First-principles data

We ran PBE on K2VNbS6 (P4/m) (at 6 gigapascals) and found that its volume is 20.0 Å^3/atom. We ran HSE06 on Sr2RuSnO6 (P4/mmm) and found that its calculated electronic band gap is 0.00 eV. We ran GFN1-xTB (tight binding) on 4H-SiC (P63mc) (initial symmetry P63mc) and found that its total-energy difference E − E_P3m1 is 3.31 meV/atom. When FePtPd6 (P4/mmm) is calculated with PBEsol, the calculated density is 12.90 g/cm³, the mean nearest-neighbour (NN) spacing is 2.692 Å, the a is 3.853 Å, the cell length c is 7.711 Å and the average nearest-neighbor distance at the 12-coordinate Pd site is 2.725 Å.